Crystal  Space group  System  Theory  Workfunction [eV]
(111) tetragonal hafnium dinitride surface  No. 140  -  r2SCAN meta-GGA  4.53
Hf3O  R-3c  (01-12) surface  GGA-PBEsol  3.71
(10-2) monoclinic AgSbSe surface  No. 14  -  r²SCAN+rVV10  4.54
Fe4Ir  I4/m  (121) surface  r2SCAN meta-GGA  4.91
(100) cubic Rh2As surface  No. 225  -  r2SCAN meta-GGA  4.80
(011) monoclinic Li6Nb4Mn5H30 surface  No. 12  -  r2SCAN meta-GGA  3.80
(0001) hexagonal Na2HgSn surface  No. 194  -  r²SCAN+rVV10  1.80
Mn2Co3Ge  R-3m  (11-23) surface  r2SCAN meta-GGA  4.28
(111) orthorhombic Ti2VAl surface  No. 63  -  r2SCAN meta-GGA  3.78
LiHfNiAl  F-43m  (210) surface, no spin  r2SCAN meta-GGA  3.50
Cr5Si3  I4/mcm  (101) surface  r2SCAN meta-GGA  4.40
(100) tetragonal Ru3GaGe2 surface  No. 123  -  r2SCAN meta-GGA  4.70
(11-26) rhombohedral Fe8Si surface  No. 148  -  r2SCAN meta-GGA  4.03
(10-11) trigonal TiV2Co9 surface  No. 164  -  r2SCAN meta-GGA  4.44
(221) cubic Nb6VGe surface  No. 200  -  r2SCAN meta-GGA  3.80
(001) monoclinic Fe9Ge surface  No. 5  -  r2SCAN meta-GGA  4.07